Calculated properties

trirutile-type MgBi2O6, Li(Bi), 1 out of 8 by r²SCAN -> lattice parameter along the a axis 4.856 Å, c-axis length 9.677 Å, mean dopant-site bond length (CN = 6) 2.071 Å, volume change per atom -0.305 %
monoclinic ordered In0.125Al0.875N (Pm, #6), As(N) (site 5 of 8), 1 out of 16 by r²SCAN -> lattice parameter along the a axis 5.594 Å, lattice parameter b 3.212 Å, c-axis length 10.35 Å, mean dopant-site bond length (CN = 4) 2.221 Å, volume change per atom 5.671 %